Simulation summary

compound; symmetry; system; theory; result
potassium iridium tantalum oxide K2IrTaO6; Fm-3m; (100)-oriented surface; DFT-r2SCAN; vacuum work function 3.30 eV
calcium lutetium zinc nitride Ca2Lu3Zn2N5; I4/mmm; -; DFT-r2SCAN; magnetization M 0.00 μ_B/atom
copper titanium tantalum oxide Cu3TiTa3O11; C2; -; DFT-r2SCAN; "elastic shear modulus 65 GPa; Young modulus 177 GPa"
potassium tungsten oxide K12WO6; R-3; -; r2SCAN, from the optical spectrum; plasma frequency ωp of the free electrons 2.00 eV